Task: estimate the r²SCAN result for a neutral P self-interstitial (Pᵢ) in Ga₆PSb₅ (Pmm2) (24-atom cell, from the pure elements).
Answer: formation energy 1.9 eV

Task: estimate the SevenNet-0 (machine-learned potential) result for a neutral Zn-on-Na antisite in K3NaZn2Sn2 (Pm) (32-atom cell, from the pure elements).
Answer: formation energy 0.5 eV